{"formula": "AlGa3O6", "sg": "No. 8", "xc": "DFT (PBE)", "mixing energy relative to Ga2O3 and Al2O3 in the C2/m structure [meV atom⁻¹]": 1.250}